First-principles data

[r2SCAN] LaCu4Ga8 in #139: mean Bader basin volume (La) = 21.0 Å³, mean Bader basin volume (Cu) = 13.6 Å³, mean Bader basin volume (Ga) = 16.2 Å³
[r2SCAN] LuAg4 in I4/m: colour CIELAB (L*) = 84, colour CIELAB (a*) = -1, colour CIELAB (b*) = 6, colour CIELAB (C*) = 6